Calculated properties

* Cd4Te3S [I-42m, no. 121], (102) surface: r2SCAN+rVV10 E_surf 0.4 J m-2
* ScPt6Zn [P4/mmm, no. 123], (112) surface: r²SCAN (remark: on (112), O next to Sc, H to Pt and Sc) DFT-r2SCAN reaction barrier for H2O dissociation from the adsorbed molecular precursor 0.47 eV, energy of the H2O dissociation transition state with the r2SCAN functional -0.54 eV, r2SCAN dissociative adsorption energy of H2O (adjacent fragments) -1.26 eV